Within DFT-r2SCAN, Mn2InSn in I4mm is found to have a magnetic moment per atom of 0.0 Bohr magnetons per atom.
Within DFT-r2SCAN, Y2S3 in R-3c, #167 is found to have a magnetic moment per atom of 0.0 Bohr magnetons per atom.
IrIn5 in Pmma, #51 was studied in r2SCAN+rVV10, where its magnetic moment per atom equals 0.0 Bohr magnetons per atom.
SrAuIn3 in I4mm was studied in DFT-r2SCAN, where its magnetic moment per atom equals 0.0 Bohr magnetons per atom.
Within r2SCAN+U, SrNiF4 in Cmc21, #36 is found to have a magnetic moment per atom of 0.0 Bohr magnetons per atom.
Within DFT-r2SCAN, BiBO3 in P21/c, #14 is found to have a magnetic moment per atom of 0.0 Bohr magnetons per atom.
C2H6PONSCl2 in P-1, #2 was studied in r2SCAN+rVV10, where its magnetic moment per atom equals 0.0 Bohr magnetons per atom.
Within DFT-r2SCAN, Ni5P4 in P63mc is found to have a magnetic moment per atom of 0.0 Bohr magnetons per atom.
BeZnGe2As4 in I-4, #82 was studied in DFT-r2SCAN, where its magnetic moment per atom equals 0.0 Bohr magnetons per atom.
LaNiRhIn in Pmma, #51 was studied in r2SCAN+rVV10, where its magnetic moment per atom equals 0.0 Bohr magnetons per atom.
calcite-type ScBO3 was studied in r2SCAN+rVV10, where its magnetic moment per atom equals 0.0 Bohr magnetons per atom.
GaO in Imm2, #44 was studied in DFT-r2SCAN, where its magnetic moment per atom equals 0.0 Bohr magnetons per atom.